At the r2SCAN+rVV10 level, AlMe2(OiPr) adsorbed on α-cristobalite SiO2(101) with 4.9 F per nm² (adsorbed without dissociation, 0.61/nm²) shows a closest bonding distance of adsorbate Al to surface O of 1.88 Å, a closest bonding distance of adsorbate O to surface Si of 1.72 Å, a largest-magnitude change in Al-O bond length on adsorption (signed) of 0.169 Å, a largest-magnitude change in C-O bond length on adsorption (signed) of 0.072 Å and a largest-magnitude change in C-H bond length on adsorption (signed) of -0.015 Å.